alpha-antimony telluride (0001) (Te-terminated, with Sb beneath, from the bulk band edges) was studied in HSE06, where its VBM depth below vacuum equals 4.72 eV. Within r²SCAN+rVV10 with HSE06 band edges, Mg_Al in ordered In0.2Al0.8Sb (Imm2) (Wyckoff position 4d (0, 0.2, 0.0), growth conditions most favorable for the defect) is found to have a formation energy with the Fermi level at midgap of 0.05 eV. Within HSE06, a random mixed crystal of CdSeTe (62.5% Te) (P63mc) is found to have a computed band gap in the presence of spin-orbit coupling of 1.23 eV and a computed band gap bowing parameter of 0.65 eV. K2NiF4-type distrontium ruthenate (103) (terminated by a half layer of O, with Sr beneath) was studied in r²SCAN, where its mean of the two principal surface stresses (tension positive) equals -1.0 N/m. Within r²SCAN with HSE06 band edges, F_O in AlTlSiO4 (Pnma) (4c position, (x, y, z) = (0.01, 0.25, 0.56), growth chemical potentials minimizing the defect's E_form) (remark: further charges may be stable) is found to have a formation energy with the Fermi level at midgap of 0.26 eV. Within r²SCAN+rVV10 with HSE06 band edges, V_S in CdI2-type hafnium disulfide (remark: further charges may be stable) is found to have a charge-state transition level (+2/+1) referenced to the VBM of 1.48 eV and a charge-state transition level (+2/+1) under the CBM of 0.38 eV. Within r²SCAN, cerium nitride (110) (Fm-3m) (terminated by a half layer of CeN, with CeN beneath) is found to have a shift of the outer Ce atoms toward the vacuum, relative to the slab midplane of -0.14 angstrom and a shift of the outer N atoms toward the vacuum, relative to the slab midplane of -0.38 angstrom. A random mixed crystal of CuIn0.125B0.875S2 (I-42d) was studied in HSE06, where its computed E_gap equals 2.77 eV. Within r²SCAN+rVV10 with HSE06 band edges, P_S in niobium trisulfide-I (Wyckoff position 2i (0.04, 0.13, 0.84)) is found to have a ZPL for capture of a valence-band hole (initial charge state -1) of 0.93 eV, a reorganization energy for hole capture by the q = -1 defect of 0.20 eV, an average vibrational quantum for hole capture by a center of charge -1 of 29 meV, a lower limit on the Huang–Rhys factor for hole capture by a center of charge -1 of 7.0, a classical nonradiative hole-trapping barrier (defect charge -1 before capture) of 0.65 eV and a PL band maximum ħω_max for radiative capture of a VBM hole in charge state -1 of 0.73 eV. Mg_Al in AlCa3P3 (Pnma) was studied in HSE06 (remark: further charges may be stable), where its acceptor ionization energy (0/-1) equals 0.09 eV and its charge-state transition level (0/-1) under the CBM equals 1.47 eV. Within r²SCAN+rVV10, cerium diantimonide (111) (Cmce) (Sb-terminated, with Sb and Sb beneath) is found to have a work function Φ of 3.99 eV. Within HSE06, a random mixed crystal of La0.5Y0.5NbO4 (C2/c) is found to have a band gap from the valence band maximum to the conduction band edge near k = (0.11, 0.01, 0.38) of 5.32 eV, a band gap from the valence band maximum to the conduction band edge near k = (0.01, 0, 0.31) of 5.41 eV and a band gap from the valence band maximum to the conduction band edge near k = (0.8, 0, −0.34) of 5.52 eV.